With r²SCAN+U, we obtain for cubic SrCu₃Sn₄O₁₂ (strontium copper tin oxide) [Im3̄] a largest atomic moment of 0.70 μB, a magnetisation of 0.15 T and a lead of parallel spins over the best other order of 1 meV per magnetic atom.
With PBE0, we obtain for perovskite GdGaO₃ a largest atomic moment of 6.87 μB, a magnetisation of 0.00 T and a lead of parallel spins over the best other order of -1 meV per magnetic atom.
With r2SCAN meta-GGA, we obtain for triclinic MnSc₇V₈O₃₂ (manganese scandium vanadium oxide) [P1] (remark: the magnetic order is undecided) a largest atomic moment of 3.30 μB, a magnetisation of 0.09 T and a lead of parallel spins over the best other order of 0.0 meV per magnetic atom.
Calculations on LiMg3VO5 [Cm] with r²SCAN+U yield a largest atomic moment of 1.49 μB, a magnetisation of 0.00 T and a lead of parallel spins over the best other order of -52 meV per magnetic atom.
With r2SCAN meta-GGA, we obtain for tetragonal intermetallic Co₄Pt [I4/m] a largest atomic moment of 2.04 μB, a magnetisation of 1.58 T, a size of the spin polarisation at Fermi level of 73 % and a lead of parallel spins over the best other order of 102 meV per magnetic atom.
With r2SCAN meta-GGA, we obtain for La4Ir6O19 [I23] (remark: the magnetic order is undecided) a largest atomic moment of 0.62 μB, a magnetisation of 0.00 T, a size of the spin polarisation at Fermi level of 0.00 % and a lead of parallel spins over the best other order of -5.3 meV per magnetic atom.
With r2SCAN meta-GGA, we obtain for tetragonal CePt₂Si₂ (cerium platinum silicide) [P4/nmm] a largest atomic moment of 0.86 μB, a magnetisation of 0.00 T, a size of the spin polarisation at Fermi level of 0.00 % and a lead of parallel spins over the best other order of -17 meV per magnetic atom.
With r²SCAN+rVV10, we obtain for tetragonal Mg₄Hg₁₁CoS₁₆ (magnesium mercury cobalt sulfide) [I4̄2m] a largest atomic moment of 2.36 μB, a magnetisation of 0.00 T and a lead of parallel spins over the best other order of -2 meV per magnetic atom.
Calculations on 6H-SrMnO3 [P63/mmc] with r2SCAN meta-GGA yield a largest atomic moment of 2.39 μB, a magnetisation of 0.00 T and a lead of parallel spins over the best other order of -97 meV per magnetic atom. Experiment gives SrMnO3 (cubic, Pm-3m) an ordered moment of 2.6 μB (for Mn, 77 K).
Calculations on ScCo [Pm-3m] with r2SCAN meta-GGA yield a largest atomic moment of 1.19 μB, a magnetisation of 0.00 T and a size of the spin polarisation at Fermi level of 0.00 %.
Calculations on hexagonal GdInO₃ (gadolinium indium oxide) [P6₃cm] with HSE06 hybrid DFT (remark: the magnetic order is undecided) yield a largest atomic moment of 6.89 μB, a magnetisation of 0.38 T and a lead of parallel spins over the best other order of -2 meV per magnetic atom.
With r²SCAN+rVV10, we obtain for MnTa2Te6 [C2/m] (remark: the magnetic order is undecided) a largest atomic moment of 3.54 μB, a magnetisation of 0.15 T, a size of the spin polarisation at Fermi level of 1 % and a lead of parallel spins over the best other order of -2 meV per magnetic atom.
Calculations on orthorhombic intermetallic DyMnOs [Imma] with r2SCAN meta-GGA (remark: 4f moments left out) yield a largest atomic moment of 3.51 μB, a magnetisation of 0.00 T, a size of the spin polarisation at Fermi level of 0.00 % and a lead of parallel spins over the best other order of -81 meV per magnetic atom.
Calculations on Ti3Zn2N [P4132] with r²SCAN+rVV10 yield a largest atomic moment of 0.44 μB, a magnetisation of 0.32 T, a size of the spin polarisation at Fermi level of 44 % and a lead of parallel spins over the best other order of 8 meV per magnetic atom.
With r²SCANh, we obtain for triclinic TiV₂O₄ (titanium vanadium oxide) [P1̄] a largest atomic moment of 1.94 μB, a magnetisation of 0.00 T and a lead of parallel spins over the best other order of -64 meV per magnetic atom.
Calculations on rhombohedral FeRh₄Si₂ (iron rhodium silicide) [R3̄m] with r2SCAN meta-GGA (remark: the magnetic order is undecided) yield a largest atomic moment of 3.29 μB, a magnetisation of 0.52 T, a size of the spin polarisation at Fermi level of 2 % and a lead of parallel spins over the best other order of 2 meV per magnetic atom.
With r2SCAN meta-GGA, we obtain for Mn2ZnN [Cmcm] a largest atomic moment of 3.05 μB, a magnetisation of 0.00 T, a size of the spin polarisation at Fermi level of 0.00 % and a lead of parallel spins over the best other order of -248 meV per magnetic atom.
With HSE06 hybrid DFT, we obtain for Mg4CdAl3Cr4S16 [P2/m] (remark: the magnetic order is undecided) a largest atomic moment of 2.84 μB, a magnetisation of 0.00 T and a lead of parallel spins over the best other order of -2 meV per magnetic atom.
With r2SCAN meta-GGA, we obtain for cubic intermetallic Ho₃Tl [Pm3̄m] (remark: 4f moments left out) a largest atomic moment of 0.37 μB, a magnetisation of 0.17 T, a size of the spin polarisation at Fermi level of 43 % and a lead of parallel spins over the best other order of 17 meV per magnetic atom.
With r²SCANh, we obtain for orthorhombic FeIrO₄ (iron iridium oxide) [Cmmm] a largest atomic moment of 3.93 μB, a magnetisation of 0.00 T and a lead of parallel spins over the best other order of -7 meV per magnetic atom.
With r2SCAN meta-GGA, we obtain for Gd3Co4Ge4 [I-43m] a largest atomic moment of 7.15 μB, a magnetisation of 0.00 T, a size of the spin polarisation at Fermi level of 0.00 % and a lead of parallel spins over the best other order of -40 meV per magnetic atom.
With r2SCAN meta-GGA, we obtain for hexagonal Ce₃Au₂Sb₃ (cerium gold antimonide) [P6₃/mmc] a largest atomic moment of 1.07 μB, a magnetisation of 0.05 T, a size of the spin polarisation at Fermi level of 35 % and a lead of parallel spins over the best other order of -26 meV per magnetic atom.
Calculations on orthorhombic Gd₂O₂(CO₃) [Cmcm] with r2SCAN meta-GGA yield a largest atomic moment of 6.87 μB, a magnetisation of 0.00 T and a lead of parallel spins over the best other order of -3 meV per magnetic atom.
Calculations on monoclinic Li₂VO₃ (lithium vanadium oxide) [C2/m] with r2SCAN meta-GGA yield a largest atomic moment of 0.74 μB, a magnetisation of 0.00 T and a lead of parallel spins over the best other order of -14 meV per magnetic atom.